According to r²SCAN, an O atom (bonded to 2 Ga and 1 Zn; 3.09 Å from the defect) at an O vacancy holding one H (charge +1; as H on metal; the missing O was bonded to 1 In and 2 Ga; nearest metals Ga at 1.7 Å, In at 2.2 Å, Ga at 2.5 Å, Zn at 3.0 Å and Ga at 3.5 Å) in reduced-density amorphous InGaZnO₄ (ρ = 5.53 g cm⁻³) (remark: not checked against measurements; a learned potential made the glass; without the cell's charged background, about 0.2 eV higher per unit of positive charge; with the core hole its sign may differ) has an O 1s binding energy shift without final-state effects, relative to the O average in the defect-free film of 0.25 eV and an initial-state O 1s core-level shift (CLS) from the same atom's binding energy in the pristine structure of 0.07 eV.